Simulation summary

AgS (space group P63/mmc, #194) by DFT (r2SCAN) -> least plasma energy over polarisations 0.99 eV, share of sunlight that a flat surface absorbs 64 %, transmittance of daylight through a film 200 nm thick 7 %
Zr3HgN (space group Pm-3m, #221) by DFT (PBEsol) -> phonon-limited resistivity at 300 K along the best direction 62.19 μΩ cm, ratio of the highest to the lowest resistivity by direction 1.00, phonon-limited resistivity at 77 K by Ziman's formula 10.91 μΩ cm, rise of the phonon-limited resistivity with temperature at 300 K 0.36 % per K, Drude lifetime of the electrons at 300 K 7.0 fs, plasma energy in PBEsol 3.34 eV
Tl3SeI (space group R-3, #148) by r2SCAN+rVV10 -> hole mass in the heaviest direction 1.76 mₑ, holes' distance to the next band at their edge 0.53 eV, electrons' least distance to the next band, among the states near their edge 1.06 eV, holes' least distance to the next band, among the states near their edge 0.42 eV, mean mass of the heavier carrier 0.44 mₑ
RbGeICl2 (space group Cm, #8) by DFT (r2SCAN) -> electronic permittivity 5.08